DFT results

DFT-HSE06 gives Cs3MoF7 (P4/mbm) a calculated direct band gap of 2.30 eV.
DFT-HSE06 predicts that Li2PbNiO4 (Imma) has a calculated direct band gap of 2.31 eV and a calculated E_g (with SOC) of 2.33 eV.
DFT-HSE06 gives MoYN3 (Pmc2_1) a calculated direct band gap of 2.58 eV and a calculated E_g (with SOC) of 1.86 eV.
DFT-HSE06 gives LiSr3Be3(BO3)3F4 (R3m) a calculated direct band gap of 6.84 eV and a calculated E_g (with SOC) of 6.79 eV.
DFT-HSE06 gives AuBaLiSe2 (Cmme) a calculated direct band gap of 1.93 eV, a calculated E_g (with SOC) of 1.61 eV and a calculated minimum direct band gap with spin-orbit coupling of 1.80 eV.
DFT-HSE06 gives C10H11MnO3 (P21/m) a calculated direct band gap of 5.00 eV and a calculated E_g (with SOC) of 5.00 eV.
GW (G₀W₀@r²SCAN) predicts that Ti3PbO7 (P2_1/m) has a calculated direct band gap of 4.08 eV, a Z_VBM of 0.75, a quasiparticle weight at the conduction band minimum of 0.73, a calculated E_g (with SOC) of 3.71 eV and a calculated minimum direct band gap with spin-orbit coupling of 4.08 eV.
DFT-HSE06 gives Pb2LuAl3O8 (Pn-3m) a calculated direct band gap of 4.37 eV, a calculated E_g (with SOC) of 3.55 eV and a calculated minimum direct band gap with spin-orbit coupling of 3.89 eV.
DFT-HSE06 gives Mg3Li2H8 (Cmce) a calculated direct band gap of 4.22 eV and a calculated E_g (with SOC) of 4.22 eV.
DFT-HSE06 gives VTi2ScO6 (P1) a calculated direct band gap of 1.85 eV.
DFT-r2SCAN gives AgRbH2 (I-42d) a calculated direct band gap of 2.84 eV.
DFT-HSE06 predicts that CuNa2CsS2 (I4/mmm) has a calculated direct band gap of 3.83 eV and a calculated E_g (with SOC) of 3.24 eV.